First-principles data

## W(110) (bare) against a-Si3N4 terminated by NH2 at 4.3 per nm² and NH at 4.3 per nm², initial uptake of dicarbonyl(methylcyclopentadienyl)(nitrosyl)molybdenum after the inhibitor acetylacetone (enol) (100 Pa; a full layer wherever it stays), precursor at 10 Pa
transition-state theory on optB88-vdW//r²SCAN+rVV10 (no better than guessing on published processes) results
remark: r2SCAN+rVV10 missed its lab check on sticking probabilities; first steps on ideal surfaces, not a film's selectivity; one patch of a glass that a learned potential made; the slab has a lower form; this approach missed its lab check on selectivity; uptake on W(110) is rough
log10 of the uptake rate on W(110) over that on Si3N4 (150 °C): 3.7
log10 of the uptake rate on W(110) over that on Si3N4 (250 °C): 2.4
log10 of the uptake rate on W(110) over that on Si3N4 (350 °C): 1.3